DFT results

When La2Mg4NiCu [No. 38] is calculated with DFT-r2SCAN, the electron–phonon coupling constant λ is 0.33, the relative contribution of the three lowest phonon branches to λ is 34 %, the Tc is 0.00 K, the anisotropic superconducting transition temperature is 0.00 K, the electronic heat capacity coefficient renormalised by electron-phonon coupling is 12 mJ/(K² mol of formula units) and the DOS at EF summed over both spin channels is 0.48 per eV per atom.

We ran r²SCAN with spin–orbit coupling on holes in C26H32N4O8Zn [No. 2] (remark: The holes are so heavy that they may hop rather than move in bands, which the calculation assumes) and found that its thermoelectric power (TEP) at 900 K with doping of 1e+18 per cubic centimetre is 697 μV K⁻¹, its thermoelectric power (TEP) at 900 K with doping of 1e+19 per cubic centimetre is 499 μV K⁻¹, its thermoelectric power (TEP) at 900 K with doping of 1e+20 per cubic centimetre is 298 μV K⁻¹ and its thermoelectric power (TEP) at 900 K with doping of 1e+21 per cubic centimetre is 71 μV K⁻¹.

We ran r²SCAN with spin–orbit coupling on holes in Ba5Bi2O2 [No. 12] (remark: The undoped crystal's own electrons and holes change the coefficient by 10 μV/K or more up to 10¹⁹ per cm³ at 900 K, and the second set's often at heavier doping and lower temperature too. Those values hang on the gap, and on giving electrons and holes the same relaxation time. r2SCAN usually makes a gap too narrow. HSE06 gives these bands a gap of 1.11 eV) and found that its thermoelectric power (TEP) at 900 K with doping of 1e+18 per cubic centimetre is 77 μV K⁻¹, its thermoelectric power (TEP) at 900 K with doping of 1e+19 per cubic centimetre is 508 μV K⁻¹, its thermoelectric power (TEP) at 900 K with doping of 1e+20 per cubic centimetre is 335 μV K⁻¹ and its thermoelectric power (TEP) at 900 K with doping of 1e+21 per cubic centimetre is 136 μV K⁻¹.

When Pt2SnS6 [C2/m] (at 600 K) is calculated with r²SCAN+rVV10, the 50% quantile of the κL-weighted phonon frequency distribution is 66 1/cm and the 90% quantile of the κL-weighted phonon frequency distribution is 127 1/cm.

When CuBSe2 [No. 33] (600 K) is calculated with DFT-r2SCAN, the κL,a is 3.1 W m⁻¹ K⁻¹, the lattice thermal conductivity along [010] is 3.0 W m⁻¹ K⁻¹ and the lattice thermal conductivity κl in the c direction is 3.7 W m⁻¹ K⁻¹.

When electrons in perovskite LaLuO3 is calculated with r²SCAN with spin–orbit coupling, the max. power factor/τ (T = 300 K) is 6.6 ×10¹⁰ W/(m K² s), the max. power factor/τ (T = 600 K) is 11 ×10¹⁰ W/(m K² s) and the max. power factor/τ (T = 900 K) is 11 ×10¹⁰ W/(m K² s).

We ran DFT-r2SCAN on Hf2ZrPt4Sb4 [No. 121] (600 K) and found that its lattice thermal conductivity κL is 4.0 W m⁻¹ K⁻¹, its isotopically pure lattice thermal conductivity is 4.0 W m⁻¹ K⁻¹, its phonon thermal conductivity κph in grains of size 100 nm is 2.5 W m⁻¹ K⁻¹, its phonon thermal diffusivity Dph is 2.2 mm²/s, its volumetric heat capacity at constant volume is 1.78 MJ/(m³ K) and its anharmonic linewidth/frequency (heat-capacity-weighted, %) is 1.1.

We ran r²SCAN with spin–orbit coupling on electrons in As2TeSe2 [R3m] (remark: The undoped crystal's own electrons and holes change the coefficient by 10 μV/K or more up to 10¹⁸ per cm³ at 600 K and up to 10¹⁹ at 900 K, and the second set's often at heavier doping and lower temperature too. Those values hang on the gap, and on giving electrons and holes the same relaxation time. r2SCAN usually makes a gap too narrow. HSE06 gives these bands a gap of 0.69 eV) and found that its thermoelectric power (TEP) at 600 K with doping of 1e+18 per cubic centimetre is -415 μV K⁻¹, its thermoelectric power (TEP) at 600 K with doping of 1e+19 per cubic centimetre is -335 μV K⁻¹, its thermoelectric power (TEP) at 600 K with doping of 1e+20 per cubic centimetre is -173 μV K⁻¹ and its thermoelectric power (TEP) at 600 K with doping of 1e+21 per cubic centimetre is -88 μV K⁻¹.

We ran r²SCAN+rVV10 on K4Y3SbSe8 [No. 166] (600 K) and found that its 50% quantile of the κL-weighted phonon frequency distribution is 52 1/cm and its 90% quantile of the κL-weighted phonon frequency distribution is 131 1/cm.

We ran DFT-r2SCAN on half-Heusler YPdSb (300 K) and found that its 3rd-order/2nd-order force ratio in percent for thermal displacements with classical statistics is 16, its percent 4-phonon contribution to τ⁻¹ of heat-carrying phonons is 10 and its percentage contribution of tunneling to thermal conductivity is 1.

When MgZn2-type ZrRe2 is calculated with DFT-r2SCAN, the a-axis resistivity at 300 K is 68 μΩ·cm and the electrical resistivity along the c axis at 300 K is 61 μΩ·cm.

We ran r²SCAN+rVV10 and r²SCAN on K(NH3)2NH2 [No. 20] (remark: signs depend on the cell's orientation) and found that its piezoelectric tensor component e14 is -0.01 C/m2, its piezoelectric tensor component e25 is -0.02 C/m2 and its piezoelectric tensor component e36 is -0.08 C/m2.

When Bi2ZnO6 [No. 162] is calculated with DFT-r2SCAN, the centroid of the Bi-projected phonon DOS is 148 1/cm, the centroid of the Zn-projected phonon DOS is 123 1/cm and the centroid of the O-projected phonon DOS is 407 1/cm.

We ran DFT-r2SCAN on RhNbO4 [No. 109] and found that its wavenumber of the most intense infrared band is 425 1/cm, its maximum IR mode intensity is 1225 km/mol, its total IR intensity is 7360 km/mol and its ωLO,max is 813 1/cm.

When Na3Sr3GaP4 [No. 186] (600 K) is calculated with r²SCAN+rVV10, the phonon frequency below which 50% of the heat is carried for a grain size of 100 nm is 42 1/cm and the phonon frequency below which 90% of the heat is carried for a grain size of 100 nm is 135 1/cm.

When Ag3(SO4)F [P-43m] is calculated with DFT-r2SCAN, the average LO phonon energy is 38 meV.